RPBE-D3//r2SCAN+rVV10 run on N₂ on fluorinated α-Al₂O₃(0001), bridging F density 15.3 × 10¹⁴ cm⁻², molecular adsorption, coverage 0.73 nm⁻² (remark: not checked against measurements) finished: adsorption energy (negative if bound) = -0.11 eV
RPBE run on substitutional Al on Si sites at the MoSi₂(110)/TiN(111) interface (tetragonal MoSi₂, Ti-terminated TiN), area per solute 0.71 nm², supercell with 4:9 surface cells, rotation angle 0.1°, in-plane strains in TiN of 0.9% and 0.6% (remark: the same calculation in r2SCAN missed its lab check; an idealized interface, with no sites tried inside the TiN; the conductor would break within itself first) finished: Rice-Wang change in the work of separation per solute atom (negative if embrittling) (solute on the MoSi2 fracture surface) = -0.28 eV
DFT (r2SCAN) run on amorphous In-Ga-Zn oxide (In:Ga:Zn = 2:2:1), Ga atom (bonded to 4 O; 3.48 Å from the defect) at interstitial H (charge -1; as H on metal; nearest metals Ga at 1.6 Å, In at 2.7 Å, Zn at 2.8 Å, In at 3.1 Å and Ga at 3.5 Å) (remark: such values missed their lab check; a learned potential made the glass; usually not the lowest form at this charge; includes a lasting rearrangement of the glass) finished: quadrupole coupling C_Q of ⁷¹Ga = 21.3 MHz, field-gradient asymmetry η = 0.57
DFT (r2SCAN) run on a-InGaZnO₄ at a low density of 5.53 g/cm³, O atom (bonded to 1 Ga and 3 Zn; 3.43 Å from the defect) at an O vacancy holding two H (charge +2; as one H on metal and a hydroxyl; the missing O was bonded to 1 In, 1 Ga and 1 Zn; nearest metals Zn at 1.9 Å, In at 2.1 Å, Ga at 2.7 Å, Zn at 3.4 Å and Zn at 3.4 Å) (remark: not checked against measurements; a learned potential made the glass; without the cell's charged background, about 0.2 eV higher per unit of positive charge; with the core hole its sign may differ) finished: initial-state O 1s binding-energy shift (relative to its element's mean in the defect-free film) = 0.59 eV, initial-state O 1s binding-energy shift (relative to the same atom without the defect) = 0.07 eV
PBEsol on HSE06 geometries run on beta-Si₃N₄, Hᵢ-Hᵢ associate, charge -1, spin 1/2, about Cs symmetry, nucleus: Si with 4 N at 1.71 to 1.74 Å, 5.58 Å from the atom with the most spin (remark: this charge is never the stable one; the isotropic part lacks core polarization) finished: isotropic ²⁹Si hyperfine coupling a = -15.8 MHz, axial ²⁹Si hyperfine coupling b (A∥ = a + 2b) = -0.68 MHz
r2SCAN on r2SCAN+rVV10 geometries run on amorphous SiO₂ surface with Si-CH₃ species at an areal density of 4.1 nm⁻², C atom (in a molecule with no bond to the surface; bonded to H and 2 C; one of 4 alike) of intact adsorbed benzotriazole, at a coverage of 0.69/nm² (remark: one small patch, and a learned potential made the glass) finished: Bader charge of C (ground state) = -0.04 e, Bader charge of C (with the core hole, counting its charge) = -1.24 e, adsorbate's gain of Bader electrons with the core hole (which overstates the charge transfer) = 0.07, range of the initial-state C 1s shifts over the like atoms (highest less lowest) = 0.16 eV
CCSD(T)//ωB97X-D3(BJ) run on gas-phase dissociative ionization e⁻ + Si(O)MeCl → SiOCl⁺ + CH3 + 2 e⁻ (remark: not checked against measurements) finished: thermochemical threshold energy at 0 K = 12.91 eV
harmonic transition-state theory on r2SCAN+rVV10//rev-vdW-DF2 run on loss of the cyclo-CCH₂CH₂CHCHCH₂CH₂CH ligand from Ru(cyclo-CCH₂CH₂CHCHCH₂CH₂CH)(CO)₃* to the Ru(0001) surface, leaving Ru(CO)₃* (remark: the same calculation in rev-vdW-DF2 missed its lab check on barriers; the saddle is mainly another motion than the bond's breaking) finished: log10 of the backward rate constant in s⁻¹ (300 °C, per site at unit coverages) = 7.8